crystal  space group  case  method  remark  result
MgCd3Se2S2  Cmm2, #35  -  MACE-MPA-0 (machine-learned potential)  -  transverse elastic wave velocity in the polycrystal 1.830 km s⁻¹; Debye temperature (elastic) 203.2 K
Li2TiSe3  Imm2  -  DFT-r2SCAN  doubtful  harmonic mean of the directional hole effective masses 1.493 m_0
BaSrMoWO8  I-4m2  -  DFT-PBEsol  -  orientationally averaged electronic relative permittivity ε_r,∞ 3.170; directionally averaged long-wavelength refractive index 1.780; n_e − n_o 0.109
Ta2WRu2  I4mm, #107  -  DFT-PBEsol  -  lowest optical-branch frequency at the BZ center (negative for an imaginary mode) 36.38 cm^-1
K3InBr4  I4/mmm, #139  +2.4% biaxial strain in the (001) plane  DSH  -  calculated min. direct gap 4.571 eV
Ti3Ru2Cu  P4/mmm, #123  -  PET-MAD-S 1.6 (machine-learned potential)  -  formation enthalpy -0.56 eV atom⁻¹
NiRhAl2  P4/mmm  -  DFT-PBEsol  -  lowest optical-branch frequency at the BZ center (negative for an imaginary mode) 126.5 cm^-1
GePdNi2Si2  P4mm  -  DFT-r2SCAN  -  calculated bandgap 0.00 eV
Mg2Zn2STe3  Pmm2, #25  +3% uniaxial strain along [100]  OFR2  -  volume 27.9 Å^3/atom
Hf2SiGe  Pmn2_1, #31  -  SCAN  -  DOS near E_F (about ±0.4 eV) 0.256 states/eV per atom
Al5P3Sb2  R3m, #160  -  DFT-r2SCAN  -  lowest optical-branch frequency at the BZ center (negative for an imaginary mode) 44.89 cm^-1
MnPtF6  R-3  +2% uniaxial strain along [11-20]  AM05  -  largest atomic spin magnetic moment 4.450 μ_B